| Formula | Symmetry | Theory | Result |
|---|---|---|---|
| Pd₂TlS₃ | P3̄m1 | r2SCAN | convex hull distance ΔE_hull 0.0 meV atom⁻¹; E_coh 3.65 eV per atom; crystallographic density D_x 6.55 g/cc; heat of formation with spin-orbit effects included -0.434 eV per atom |
| Cu₆CaSb₂ | P4/mmm | r2SCAN | N_3d(E_F) of Ca in states/(eV·Ca atom) 0.23; N_3d(E_F) of Cu in states/(eV·Cu atom) 0.10; N_5s(E_F) of Sb in states/(eV·Sb atom) 0.032; N_5p(E_F) of Sb in states/(eV·Sb atom) 0.45 |
| WMnN₂ | Pbcm | r2SCAN | magnitude of the spin contribution to the manganese magnetic moment in the presence of SOC 3.86 μB |
| TaCsB₂O₆ | Pmn2₁ | r2SCAN shifted to the HSE06 gap | lowest photon energy with direct absorption coefficient α_dir ≥ 1 μm⁻¹ 5.59 eV; calculated absorption onset energy minus bandgap 0.63 eV; lowest photon energy with direct absorption coefficient α_dir ≥ 10 μm⁻¹ 5.86 eV; α at 589 nm (direct transitions only) 0.00 per μm; η_max of an ideal 0.5 μm thick solar cell (direct transitions only) 0.0 % |
| GaSc₇S₅ | Cmcm | r2SCAN | stiffness coefficient c11 159 GPa; stiffness coefficient c12 78.0 GPa; stiffness coefficient c13 54.0 GPa; stiffness coefficient c22 147 GPa; stiffness coefficient c23 67.5 GPa; stiffness coefficient c33 173 GPa |
| LuGdS₃ | Cmcm | r2SCAN | stiffness coefficient c44 7.8 GPa; stiffness coefficient c55 34.0 GPa; stiffness coefficient c66 57.4 GPa |
| Pt₃YB | P4mm | r2SCAN | calculated energy band gap 0.00 eV |
| MnTlNaBr₄ | P2₁/m | HSE06 | size of the largest magnetic moment inside any manganese atomic sphere 4.39 μB |
| NiSi | C2/m | r2SCAN | resistivity × MFP, worst axis 13.4 ×10⁻¹⁶ Ω m² |
| Ce5Cm3N8 | R-3m | r2SCAN | average atomic basin volume of cerium from Bader analysis 17.8 Å³; average Bader volume of Cm 18.2 Å³; average atomic basin volume of nitrogen from Bader analysis 14.5 Å³ |
| MoHf₆Sb₂ | P6̄2m | r2SCAN | electric field gradient V_zz at Mo 5.03 ×10²¹ V/m²; Mo-site field-gradient asymmetry parameter 0.00; Mo quadrupolar coupling constant C_Q (absolute value) 2.68 MHz; highest Mo NQR frequency 0.803 MHz; electric field gradient V_zz at Sb -1.43 ×10²¹ V/m²; Sb-site field-gradient asymmetry parameter 0.00 |
| Ti5MoZn2 | I4/mmm | r2SCAN | mean interband ε″ (800–2500 nm) 36 |